scalar-relativistic r2SCAN predicts that the Co–W pair (neutral atoms, isolated) (lowest electronic state found, positive if the W end is positive) has a dipole moment at R = 1.3 Å of 0.68 D, a dipole moment at R = 1.4 Å of 0.83 D, a dipole moment at R = 1.5 Å of 0.99 D, a dipole moment at R = 1.6 Å of 1.11 D, a dipole moment at R = 1.8 Å of 1.07 D and a dipole moment at R = 2 Å of 0.77 D. rev-vdW-DF2 predicts that dissociation of adsorbed CH2NH2 into CHNH2* and H* on Al-terminated Al3Ti(110) (remark: not checked against measurements) has a ΔE_rxn (species adsorbed separately) of 0.71 eV. r2SCAN+rVV10 predicts that the etch step (*O)2(*SiF)SiF + F2(g) → (*O)2SiF2 + *SiF2 (F2 breaking the Si-Si dimer bond; O inserted in two of its back bonds) on (2×1) Si(100) with one fluorine atom chemisorbed on each atom of the surface dimers (1.18 nm² cell) (remark: not checked against measurements) has an energy change on forming the product from the separated reactants of -9.03 eV. r2SCAN+rVV10 gives pyridine adsorbed on TiN(111), with a full layer of O in the places of the next N, and H on one O in three (coverage 1.08 per nm², intact) (remark: an idealized termination) a surface deformation energy of 0.12 eV, a deformation energy of the adsorbate of 0.01 eV, an adsorbate-surface interaction energy E_int at the adsorbed geometry of -0.95 eV and a nonlocal dispersion component of E_ads of -0.34 eV. r2SCAN+rVV10 + harmonic transition-state theory on rescaled r2SCAN geometries and vibrations gives O hopping between interstitial positions in titanium disilicide (TiSi2) (Fddd) (with a the shortest axis and c the longest, in the fastest direction, along [100]) (remark: not checked against measurements; reaching this path from the most stable site may cost more) a base-10 logarithm of the diffusivity D (m²/s) at 100 °C of -13.7, a base-10 logarithm of the diffusivity D (m²/s) at 400 °C of -10.5, a base-10 logarithm of the diffusivity D (m²/s) at 800 °C of -9.1, an activation energy for diffusion from the Arrhenius slope at 400 °C of 0.52 eV and a log₁₀[D₀/(m² s⁻¹)] at 400 °C of -6.6. scalar-relativistic PBE0 predicts that the Cu–Ge pair (neutral atoms, isolated) (lowest electronic state found, head-on collision, by centre-of-mass energy) (remark: not checked against measurements) has a minimum interatomic separation R_min in a collision at 1000 eV of 0.562 Å and a minimum interatomic separation R_min in a collision at 3000 eV of 0.3924 Å. r2SCAN+rVV10 gives AlCl3 on bare beta-Ga2O3(010) (coverage 0.73 per nm², intact) (remark: not checked against measurements; counts from the monomer, though the vapour can be largely dimers; the surface is metastable, as it has a lower form; at best metastable, as a reacted form is lower in r2SCAN+rVV10) an E_slab+ads − E_slab − E_ads,free of -3.64 eV. HSE06 ΔSCF on r2SCAN+rVV10 geometries predicts that a C atom (bonded to 3 F and C; C-F 1.34 to 1.35 Å, C-C 1.53 Å) of intact adsorbed hexafluoroacetylacetone (enol) on β-Si3N4(0001) slab terminated by 6.0 NH2 and 6.0 NH per square nanometer of surface (coverage 0.67 per nm²) (remark: not checked against measurements; at best metastable, as a reacted form is lower; less sure, as electrons probably drifted into a level that the hole pulls down) has a shift in C 1s binding energy from that of C bonded to 3 F and C in hexafluoroacetylacetone vapor (1.32, 1.34, 1.35 and 1.54 Å from its non-hydrogen neighbors) of -3.20 eV. LAK on r2SCAN geometries gives an O atom (bonded to 1 In and 3 Zn; 2.64 Å from the defect) at interstitial H (charge +1; as a hydroxyl; nearest metals Zn at 2.5 Å, In at 2.5 Å, In at 2.7 Å, In at 2.7 Å and In at 2.8 Å) in amorphous In-Zn oxide (In:Zn = 1:2) (remark: such values missed their lab check; a learned potential made the glass) a C_Q(¹⁷O) of -2.55 MHz. DFT-r2SCAN gives an O vacancy in a stack of orthorhombic Hf0.5Zr0.5O2 between W(001) electrodes (4.0 Å from the electrode's outer plane at interface 2, in the orthorhombic Hf0.5Zr0.5O2, at a site bonded to 1 Hf + 2 Zr, 7.5×10¹³ per cm²) (remark: one site in one model; only its sign was checked against measurements) a shift in electron barrier height (positive if the EWF increases) of -0.04 eV. DD-PBE0 on HSE06 geometries gives Hf-site Au (Au_{Hf}) in monoclinic hafnium(IV) oxide (P2_1/c) (charge -2, spin 1/2, about C1 symmetry, nucleus: Au with 4 O at 2.06 to 2.23 Å, part of the defect and with the most spin) (remark: transition-metal guests' couplings missed their lab check; the orbital term is left out, and may be large) an isotropic HFCC of gold-197 of -193 MHz and a ¹⁹⁷Au anisotropic hyperfine coupling b (A∥ = a + 2b) of -25.6 MHz. r2SCAN+rVV10 predicts that benzaldehyde adsorbed on bare monoclinic WO3(001) (coverage 0.92 per nm², intact) has an E_slab+ads − E_slab − E_ads,free of -1.42 eV. ωB97M-V/C-PCM//B3LYP-D4 gives the reaction of F⁻(aq) with the silicon nitride model cage Si4(NH)6 that breaks the Si–N bond of Si(OH)-NH at one corner (remaining corners terminated with H) (3 further explicit waters, etchant at 1 mol/L, associative path) (remark: this method missed its lab check; the change with temperature is unreliable; ωB97M-V's Si-N barriers are far below those from measured etch rates) a base-10 logarithm of the per-bond Eyring rate in s⁻¹ at 80 °C and an etchant concentration of 1 mol L⁻¹ of 2.3. rev-vdW-DF2 on r2SCAN+rVV10 geometries predicts that one He atom in amorphous GeS2 network (at one cell's lowest site, centred 3.34 Å from the nearest atom of the undisturbed glass, closest contact He to Ge 3.36 Å) (remark: not checked against measurements; a learned potential made the glass) has an incorporation energy relative to the isolated gas species (negative if bound) of -0.03 eV. r2SCAN-D4//ωB97X-D3(BJ) gives the electron-induced loss of a singly charged chlorine cation from gas-phase AlCl3(PH3) leaving neutral AlCl2(PH3) and 2 free electrons (remark: not checked against measurements) a thermodynamic threshold energy at 0 K of 18.11 eV. harmonic transition-state theory on RPBE//rev-vdW-DF2 gives the reaction Ru(CH3)Cl3* + H* → RuCl3* + CH4* on Al-terminated RuAl(100) (remark: a bond is so stretched that an adsorbate may be little more than its pieces) a log10 of the reverse rate coefficient in s⁻¹ per surface site at 300 °C, for unit coverages of the reacting species of 2.6. HSE06-D3(BJ)//r2SCAN+rVV10 with a ωB97M-V cluster correction predicts that the etch step (*Ge)GeI3 → *GeI + GeI2(g) (GeI2 leaving) on H/Ge(111) at a coverage of one H on every top-layer Ge atom (1.25 nm² cell) (remark: r2SCAN+rVV10 missed its lab check on desorption) has a ΔEr (final state: separated products) of 1.04 eV and an energy required to desorb the volatile reaction product of 0.78 eV. rev-vdW-DF2 predicts that the reaction H2* → 2 H* on Ru(0001) precovered with 1.3 cymene per nm² (1.59 nm² cell, cymene: p-cymene) (remark: this method missed its lab check on clean surfaces' barriers; an adsorbed state may be short-lived; the top lies below the separated reactants or products) has an activation barrier relative to the adsorbed reactant of -0.04 eV. harmonic transition-state theory on rev-vdW-DF2 predicts that the reaction cyclo[CH2CHCHCHCHCH]* → C6H6* + H* on Mo(321) (remark: this method missed its lab check on barriers) has a log10(k1/s⁻¹), forward step, T = 200 °C of 12.0, a log10(k1/s⁻¹), forward step, T = 300 °C of 12.3, a log10(k1/s⁻¹), forward step, T = 400 °C of 12.5 and a log10 of the reverse rate coefficient in s⁻¹ per surface site at 300 °C, for unit coverages of the reacting species of 4.6. HSE06 on r2SCAN geometries predicts that an In atom (bonded to 6 O; 2.73 Å from the defect) at interstitial H (charge +1; as a hydroxyl; nearest metals Zn at 2.4 Å, Zn at 2.5 Å, In at 2.6 Å, In at 2.7 Å and In at 2.9 Å) in amorphous In-Zn oxide (In:Zn = 2:1) (remark: such values missed their lab check, which had only other elements; a learned potential made the glass) has a quadrupole coupling constant C_Q of ¹¹⁵In of -144 MHz. r2SCAN+rVV10 gives a single Cu adatom on a 3% biaxially compressed Cu(110) surface a closest Cu separation at the energetically most favourable adsorption site of 2.37 Å, an adatom height at the lowest-energy site, relative to the outermost atom of the clean surface of 1.15 Å, a Bader charge at the most stable site of -0.03 e and a magnitude of the Hirshfeld atomic spin population N↑ − N↓ of the adatom at the minimum-energy site of 0.00 μB. r2SCAN-D4//ωB97X-D3(BJ) gives the gas-phase ion-pair formation e⁻ + Hguan → (CH3)2CHNHC(N(CH3)2)NC(CH3)2⁺ + H⁻ + e⁻ (parent molecule: N,N'-diisopropyl-N'',N''-dimethylguanidine) (remark: not checked against measurements) a thermodynamic threshold energy at 0 K of 7.18 eV. DFT-r2SCAN gives AlN (P63mc) (wurtzite structure, in uniaxial strain normal to (11-20), lateral lattice held) a minimum phonon frequency over q-points commensurate with a small supercell at a tensile strain of 15% (excluding acoustic modes at Γ, imaginary given as negative) of 5.40 THz and a minimum phonon frequency over q-points commensurate with a small supercell at a tensile strain of 21% (excluding acoustic modes at Γ, imaginary given as negative) of 5.00 THz. ωB97X-D3(BJ) gives the gas-phase protonolysis TS for MoCl4 + CH3OH → Mo(CH3O)Cl3 + HCl (triplet path) a breaking Mo–Cl bond length of 2.60 Å, a Mayer bond order of the breaking Mo–Cl bond of 0.51, a breaking H–O bond length of 1.32 Å, a Mayer bond order of the breaking H–O bond of 0.29, an incipient Mo–O bond distance of 1.93 Å and a Mayer bond order of the developing molybdenum–oxygen bond of 0.74.